DFT results

An Al atom (bonded to 3 N at 1.87 to 1.91 Å; 1.9 Å from the defect's centre; 1.0 Å into the Al0.25Ga0.75N from the interface at the N face (000-1) of GaN) at an N vacancy (charge 0; spin moment 1 μB; 1.6 Å into the Al0.25Ga0.75N from the interface at the N face (000-1) of GaN) in a stack of fully strained Al0.25Ga0.75N epilayer on GaN(0001) was studied in PBEsol ΔSCF on HSE06 geometries (remark: atoms' shifts narrowly missed their lab check; one small model of the interface; the alloy is an ordered stand-in; includes a move of the unpaired electrons, which photoemission may not show; the frozen core made Al's shifts 12% off in test molecules), where its final-state contribution to the Al 2p binding-energy shift relative to the mean line inside defect-free Al0.25Ga0.75N equals -0.62 eV.